Simulation summary

Calculations on a surface Hf atom (bonded to 6 O, and to F of the adsorbate; 1.7 Å below the adsorbate-free surface's top heavy atom; one of 2 alike) beside reacted ClF3 (split into ClF2 (on Hf) and F (on Hf)) on hydroxyl-covered monoclinic HfO2(-111) with OH densities of 2.3 nm⁻² (terminal) and 2.3 nm⁻² (bridging) (at a coverage of 0.76/nm²) with r²SCAN on r²SCAN+rVV10 geometries (remark: other products may be lower) yield a Q_Bader of Hf (ground state) of 2.70 e, a Hf Bader charge (core-hole state, incl. hole charge) of 2.86 e and an initial-state Hf 4f7/2 CLS range over like atoms (max − min) of 0.23 eV. Calculations on a Hf atom (in H5HfO3Si; bonded to 3 O, and to 2 O of the surface) of the adsorbed product of the step Hf-O-H* + SiH3(NiPr2) → Hf-O-SiH3* + HNiPr2 (earlier: HfCl4 binds at O-H and loses Cl as HCl, then H2O replaces the grafted group's Cl with OH, releasing HCl (three times)) on hydroxylated α-cristobalite SiO2(101) (single silanols, 4.9 OH/nm²) (at a coverage of 0.61/nm²) with r²SCAN on r²SCAN+rVV10 geometries (remark: the product may have lower forms) yield a Q_Bader of Hf (ground state) of 2.63 e, a Hf Bader charge (core-hole state, incl. hole charge) of 2.80 e and a Bader electrons gained by the adsorbate upon core-hole creation (overestimates the charge transfer) of 0.30.